HSE06 run on rhombohedral Hg2Zn5S5Te2 (R3m, rhombohedral) finished: ΔH_f = -0.61 eV/atom
r²SCAN run on tetragonal NbRhNi (I4mm, tetragonal) finished: ΔH_f = -0.35 eV/atom
mBEEF run on tetragonal WPt2Cu (P4/mmm, tetragonal) finished: ΔH_f = -0.32 eV/atom
r²SCAN run on AlB2-type yttrium diboride (P6/mmm, hexagonal) finished: ΔH_f = -0.64 eV/atom
BLYP run on rhombohedral rubidium hexafluoroantimonate (RbSbF6) (R-3, rhombohedral) (remark: doubtful: it relaxed to a cell whose proportions differ from the given one's by over 8%) finished: ΔH_f = -2.46 eV/atom
mBEEF run on monoclinic Ta2Nb3WC4 (Pm, monoclinic) (remark: doubtful: it includes the strain energy of another functional's geometry) finished: ΔH_f = -0.48 eV/atom
vdW-DF run on Zr2HfNbSe8 (C2/m) finished: ΔH_f = -1.28 eV/atom
SevenNet-l3i5 (machine-learned potential) run on FeCo2In4 (I4/mmm) finished: ΔH_f = 0.12 eV/atom
LDA run on orthorhombic Li3SbSe2Te2 (Cmm2, orthorhombic) (remark: doubtful: it includes the strain energy of another functional's geometry) finished: ΔH_f = -0.51 eV/atom
PET-OMat-S (machine-learned potential) run on NaBaAgVSe4 (I-4) finished: ΔH_f = -0.96 eV/atom
MS0 run on triclinic Cs2Sb2SeTe3 (P1, triclinic) finished: ΔH_f = -0.61 eV/atom
LDA run on cubic AlIn3Te4 (Pm-3m, cubic) finished: ΔH_f = -0.27 eV/atom